Computed values

crystal & space group & functional & mean distance from the Ta site to its 12 nearest neighbours [Å] \\
\hline
WTi3Si2Ta2 & #6 & PBEsol & 2.925 \\